Simulation summary

At the r2SCAN with HSE06 band edges level, Sr on Si's site in α-Si3N4 (space group P31c) (site 6c at 0.08 0.51 0) shows an ε(2-/-) − E_v of 3.18 eV and an E_c − ε(2-/-) of 2.96 eV.